DFT results

- bare β-Mo2N(001), recoil ejection of Mo from the surface, kick along the outward normal to the Mo atom, which has 2 Mo-N bonds to the surface and lies 0.43 Å below the highest atom, 1.44 nm² cell at 0 K: r2SCAN molecular dynamics (remark: not checked against measurements) threshold recoil energy 7.63 eV, ratio of the threshold recoil energy T_th to the fixed-atom removal energy E_rem 1.01
- chlorinated HfO₂(-111) (monoclinic) with 2.3 terminal Cl and 6.9 bridging Cl per square nanometre, recoil ejection of O from the surface, PKA: O, 3 O-Hf bonds to the surface, depth 2.20 Å below the highest atom, polar angle 25° from the outward normal, random unblocked azimuth, 1.31 nm² cell, 0 K: r2SCAN molecular dynamics (remark: not checked against measurements; it passes close to another atom) threshold recoil energy 11.3 eV, ratio of the threshold recoil energy T_th to the fixed-atom removal energy E_rem 1.23
- H/Mo(110) at a coverage of 10.7 atoms/nm², recoil ejection of MoH from the surface, outward kick normal to the surface on all of MoH including shared ligands, 10 Mo-Mo, 2 Mo-H, 2 H-Mo bonds to the surface, Mo 1.06 Å below the highest atom, A = 0.84 nm², T = 0 K: r2SCAN molecular dynamics (remark: this method missed its lab check on differences between elements' cohesive energies; it passes close to another atom) threshold recoil energy (at which the Mo leaves as Mo) 8.49 eV
- initially bare TiN(100), with N replaced by O at 1.4 per nm², recoil ejection of Ti from the surface, Ti kicked along the outward surface normal, bonded by 4 Ti-N and 1 Ti-O bonds, 0.20 Å beneath the topmost atom, 0.71 nm² supercell, T = 0 K: r2SCAN molecular dynamics (remark: not checked against measurements; the free atom's calculated spin isn't the real one's) threshold recoil energy 8.62 eV, ratio of the threshold recoil energy T_th to the fixed-atom removal energy E_rem 0.98
- F/W(110) at a coverage of 28.3 atoms/nm², recoil ejection of F from the surface, topmost F, bonded to 1 surface W atom, initial velocity along the outward normal, 0.85 nm² supercell, T = 0 K: r2SCAN molecular dynamics (remark: this method missed its lab check on differences between elements' cohesive energies) threshold recoil energy 6.60 eV, ratio of the threshold recoil energy T_th to the fixed-atom removal energy E_rem 1.03
- rearranged form of hydroxylated hexagonal La2O3(0001), with OH, recoil ejection of OH from the surface, OH recoiling as a unit along the outward normal, bound to the surface by 2 O–La bonds, its O initially 0.76 Å below the uppermost atom, 1.20 nm² supercell at 0 K: r2SCAN molecular dynamics (remark: not checked against measurements; it probably comes clear as an ion, and the cost of making it neutral is counted; the threshold for a recoil of one of its atoms alone could be quite different) threshold recoil energy 5.92 eV, ratio of the threshold recoil energy T_th to the fixed-atom removal energy E_rem 1.06
- initially bare Si(111), with adatoms and rest atoms (2×2), then modified (added H: 15.6 per nm²), recoil ejection of SiH3 from the surface, whole SiH₃ group kicked along the outward surface normal, 1 Si–Si bond to the surface, group's Si atom 0.73 Å below the topmost atom, 1.54 nm² cell, 0 K: r2SCAN molecular dynamics (remark: this method missed its lab check on differences between elements' cohesive energies; the threshold for a recoil of one of its atoms alone could be quite different) threshold recoil energy 3.83 eV, ratio of the threshold recoil energy T_th to the fixed-atom removal energy E_rem 1.28
- fully H-passivated, C-terminated 4H-SiC(000-1), one H per top C, recoil ejection of Si from the surface, outward normal impulse on the silicon atom, bound to the surface via 4 carbon neighbors and recessed 1.70 Å from the highest atom, 0.98 nm² simulation cell at 0 K: r2SCAN molecular dynamics (remark: not checked against measurements) threshold recoil energy 17.3 eV, ratio of the threshold recoil energy T_th to the fixed-atom removal energy E_rem 1.31